First-principles data

| Formula | Space group | Case | Functional | Remark | Result |
|---|---|---|---|---|---|
| Al₄InP₂As₃ | I4̄m2 | Zn dopant on an In site, 1 in every 5 substituted | DFT (r2SCAN) | doubtful: the moment doesn't fit the electron count, so bands are partly filled on this k-mesh | net spin moment of the cell 0.628 μB; largest spin moment on one atom 0.042 μB |
| Rb2TeAt6 | I4/m | neutral At-on-Te antisite, 36-atom cell | TM | - | net spin moment of the cell 1 μB; largest spin moment on one atom 0.259 μB |
| AlInCaS₄ | Cmcm | neutral Ca antisite on the In site, 28-atom simulation cell | DFT (r2SCAN) | doubtful | net spin moment of the cell 0.333 μB; largest spin moment on one atom 0.111 μB |
| TiMnSc₂O₆ | R3 | Cu dopant on a Mn site, 1 in every 4 substituted | DFT (r2SCAN) | doubtful: the moment doesn't fit the electron count, so bands are partly filled on this k-mesh | net spin moment of the cell 14.49 μB; largest spin moment on one atom 4.048 μB |
| Na3MgHP2O8 | P-1 | Si substituting for P, 1 in 6 | DFT (PBEsol) | - | net spin moment of the cell 0.998 μB; largest spin moment on one atom 0.217 μB |
| Zn₂CdBeS₄ | Cm | P dopant on a S site (site 1 of 8), 1 in every 16 substituted | r2SCAN+rVV10 | doubtful: the moment doesn't fit the electron count, so bands are partly filled on this k-mesh | net spin moment of the cell 0.778 μB; largest spin moment on one atom 0.267 μB |
| NbMnLaBaO₆ | P1 | neutral O vacancy defect (site 1 of 6), 30-atom simulation cell | v2-sregTM | not the ground state; doubtful | net spin moment of the cell 13 μB; largest spin moment on one atom 4.361 μB |
| AgC2N3 | Pnma | Mg substituting for Ag, 1 in 8 | DFT (r2SCAN) | - | net spin moment of the cell 1 μB; largest spin moment on one atom 0.063 μB |
| AlIn₂N₃ | P3m1 | neutral In vacancy defect (site 3 of 4), 36-atom simulation cell | DFT (PBEsol) | - | net spin moment of the cell 2.999 μB; largest spin moment on one atom 0.476 μB |
| Co₂Ca₃O₆ | R3̄c | Ir dopant on a Co site (site 1 of 2), 1 in every 8 substituted | SCAN+rVV10 | - | net spin moment of the cell 12 μB; largest spin moment on one atom 2.911 μB |
| CaTi2O4-type magnesium aluminate | - | Na dopant on a Mg site, 1 in every 6 substituted | DFT (PBEsol) | doubtful: the moment doesn't fit the electron count, so bands are partly filled on this k-mesh | net spin moment of the cell 0.837 μB; largest spin moment on one atom 0.203 μB |
| ZnSc₃N | Imma | neutral Zn antisite on the N site, 30-atom simulation cell | DFT (r2SCAN) | - | net spin moment of the cell 0.941 μB; largest spin moment on one atom 0.086 μB |
| SrGd2Al2O7 | I4/mmm | neutral O vacancy (site 2 of 3), 48-atom cell | DFT (PBEsol) | - | net spin moment of the cell 56 μB; largest spin moment on one atom 6.899 μB |
| spinel nickel germanate | - | Mn dopant on a Ge site, 1 in every 8 substituted | DFT (PBEsol) | - | net spin moment of the cell 34.92 μB |
| double perovskite La₂MgGeO₆ | - | Fe dopant on a Mg site, 1 in every 4 substituted | LDA+U | - | net spin moment of the cell 3.999 μB; largest spin moment on one atom 3.745 μB |
| IrCaSr₃O₆ | R3̄c | P dopant on an O site, 1 in every 24 substituted | vdW-DF-cx | doubtful: the moment doesn't fit the electron count, so bands are partly filled on this k-mesh | net spin moment of the cell 2.707 μB; largest spin moment on one atom 0.542 μB |